Calculated properties

[PBEsol] OH-terminated α-cristobalite SiO₂(101) with 4.9 single Si-OH groups per nm², band of the symmetric C-H stretch of CH3 bonded to Ga (2 modes per cell) at the reacting site after the step O-SiMe3* + GaMe3 → O-GaMe2* + SiMe4 (earlier: SiMe3(NMe2) binds at O-H and loses NMe2 as HNMe2), 1.6 nm² cell (remark: such values missed their lab check in r2SCAN+rVV10; the product may have lower forms): harmonic vibrational frequency (intensity-weighted average) = 2961 cm⁻¹